DFT results

Within RPBE, V migration by the vacancy mechanism in hcp Ru (P63/mmc) (path: the lowest for long-range travel, on Ru's site, paired with a vacancy of Ru) (remark: a rival form or path lies close; the same calculation in PBEsol missed its lab check) is found to have a lowest principal value of the elastic dipole difference, saddle point minus orientation-averaged ground state (positive = expansive) of 0.2 eV, a middle principal value of the elastic dipole difference between the transition state and the orientational average of the ground state, positive for expansion of 1.1 eV and a largest principal value of the saddle-point elastic dipole tensor relative to the orientationally averaged ground-state dipole tensor (positive for lattice expansion) of 10.7 eV. Within r²SCAN, migration of the Si_Al–V_Al pair in θ-Al2O3 (path: the lowest for long-range travel along one line, charge -2) (remark: a rival form or path lies close; not checked against measurements) is found to have a lowest principal value of the elastic dipole difference, saddle point minus orientation-averaged ground state (positive = expansive) of -7.8 eV, a middle principal value of the elastic dipole difference between the transition state and the orientational average of the ground state, positive for expansion of -3.0 eV and a largest principal value of the saddle-point elastic dipole tensor relative to the orientationally averaged ground-state dipole tensor (positive for lattice expansion) of 17.1 eV. Migration of the Ti_W–V_W pair in bcc W (path: the lowest for long-range travel) was studied in RPBE (remark: a rival form or path lies close; the same calculation in PBEsol missed its lab check), where its lowest principal value of the elastic dipole difference, saddle point minus orientation-averaged ground state (positive = expansive) equals -3.8 eV, its middle principal value of the elastic dipole difference between the transition state and the orientational average of the ground state, positive for expansion equals 4.9 eV and its largest principal value of the saddle-point elastic dipole tensor relative to the orientationally averaged ground-state dipole tensor (positive for lattice expansion) equals 5.4 eV. Within GGA-PBEsol, migration of the C_N–V_N pair in rock-salt ZrN (path: the lowest for long-range travel) (remark: a rival form or path lies close; not checked against measurements) is found to have a lowest principal value of the elastic dipole difference, saddle point minus orientation-averaged ground state (positive = expansive) of -11.5 eV, a middle principal value of the elastic dipole difference between the transition state and the orientational average of the ground state, positive for expansion of 7.9 eV and a largest principal value of the saddle-point elastic dipole tensor relative to the orientationally averaged ground-state dipole tensor (positive for lattice expansion) of 26.7 eV.